Simulation summary

[GGA-PBEsol] MnSiSb2 [P3m1], (11-20) surface, 6.0 Å film: magnetic moment = 0.91 μB/atom
[GGA-PBE] δ-AuSn [No. 194], (10-10)-oriented surface, film thickness 11.5 Å: work function = 4.24 eV
[GGA-PBE] CoFePd [No. 107], (100)-oriented surface, film thickness 7.0 Å: magnetic moment = 1.71 μB/atom
[MACE-MPA-0 (machine-learned potential)] Al2Ba3Si2 [No. 71]: formation energy = -0.37 eV/atom
[LDA] K2NaAlF6 [Fm-3m], neutral F vacancy, 40-atom cell, from the pure elements (remark: doubtful: it includes the strain energy of another functional's geometry): formation energy = 7.13 eV
[GGA-PBEsol] PdSb2 [No. 205]: density of states within about 0.4 eV of the Fermi level = 0.377 states/eV per atom
[RPBE] CoPZr2 [No. 11], (010)-oriented surface, film thickness 5.5 Å (remark: doubtful: it includes the strain energy of another functional's geometry): surface energy = 1.91 J/m2
[MACE-MPA-0 (machine-learned potential)] S2SeSn2Te [No. 156], neutral vacancy on the Sn sublattice (next to 3 Se and 3 Te), -0.75% biaxial strain in the (0001) plane of the ordered structure, 24-atom supercell, referenced to the pure elements (remark: doubtful: it includes the strain energy of another functional's geometry): formation energy = 2.14 eV
[r²SCAN] MoSi4Ti2W [No. 25], Sb-for-Si substitution (next to 2 Mo, 6 Si, 3 Ti and 1 W), Sb doping level: 25%: lattice constant a = 3.248 Å, lattice constant b = 7.641 Å, lattice constant c = 5.153 Å, mean distance from the doped site to its 12 nearest neighbours = 2.939 Å, change in volume per atom = 9.224 %
[GGA-PBE] AlAs2Ga2Sb [No. 8], (010)-oriented surface, film thickness 4.2 Å: surface energy = 0.44 J/m2
[rev-vdW-DF2] Ge5S3Se5Sn3 [No. 6], nanosheet, 2-layer slab: hole mass (harmonic mean over directions) = 0.272 m_e
[PBE+D3(BJ)] CuO2Sn [No. 99], nanosheet, 3-layer slab (remark: doubtful): density of states within about 0.2 eV of the Fermi level = 0.349 states/eV per atom
[GGA-PBEsol] In3AsSb2 [P-3m1], (10-10) surface, 3.5 Å film: mean distance to the nearest neighbour = 2.731 Å, distance between the film's outermost nuclei = 3.177 Å, shortest distance between two atoms = 2.664 Å
[GGA-PBE] BFe, slab cut parallel to the (001) plane, thickness ≈ 7 Å, Ga substituted for the outermost B: density of states within about 0.2 eV of the Fermi level = 0.693 states/eV per atom, spin polarisation near the Fermi level = -30.03 %, largest spin moment on one atom = 1.785 μB
[GGA-PBEsol] SSiZr [No. 129]: lattice constant a = 3.512 Å, lattice constant c = 8.075 Å, density = 5.046 g/cm³, mean distance to the nearest neighbour = 2.587 Å, mean distance from Zr to its 9 nearest neighbours = 2.731 Å [experiment: a = 3.544 Å (tetragonal), density = 4.96 g/cm³ (tetragonal, calculated from X-ray cell)]
[MACE-MPA-0 (machine-learned potential)] BrCdO2Y [No. 11]: shear modulus (Hill average) = 16.14 GPa, Young's modulus (Hill average) = 43.25 GPa, highest zone-centre vibration of the computed cell = 525.5 cm⁻¹, Poisson's ratio (Hill average) = 0.340, longitudinal speed of sound in a polycrystal = 3.733 km/s, transverse speed of sound in a polycrystal = 1.840 km/s